With rev-vdW-DF2, we obtain for the band of the skeletal bend at CH bonded to two C and Hf (mixed with the bend of CH bonded to two C and Hf; the higher in wavenumber of 2 such; 3 modes per cell) at the reacting site after the step O-Hf(C5H5)2Cl* + H2O → O-Hf(C5H5)2(OH)* + HCl (earlier: HfCp2Cl2 binds at O-H and loses Cl as HCl) on α-cristobalite SiO2(101) with 4.9 single silanols per nm² (1.6 nm² cell) (remark: such values missed their lab check in r2SCAN+rVV10; the product may have lower forms) an intensity-weighted centroid of the harmonic frequencies of 835 1/cm.